When a vacancy of O at the 180° domain wall on (100) in polar orthorhombic (Pca21) HfO2 (with the tetragonal pattern kept and the polar layers in register, charge +2, defect at (0.25, 0.25, 0.25) of the non-polar parent's cell, 4-fold O site, one defect per 51 Å² of wall) is calculated with LDA on r²SCAN+rVV10 geometries (remark: not checked against measurements; uncorrected for its images' field, which can attract the wall), the absolute energy difference between the two domains is 0.009 eV.
When an La_Hf–V_O pair at the 180° domain wall lying in the (100) plane of the polar o-phase (Pca2₁) of HfO2 (same sign of tetragonal distortion in both domains, no polar-layer offset, defect of charge +1 at fractional coordinates (0, 0, 0) and (0.25, -0.25, 0.25) of the paraelectric parent, 3-coordinated oxygen site, wall area 51 Å² per defect) is calculated with LDA on r²SCAN+rVV10 geometries (remark: not checked against measurements; the defect changes its form as the wall passes; the defect's form is only metastable; uncorrected for its images' field, which can attract the wall), the absolute energy difference between the two domains is 0.547 eV.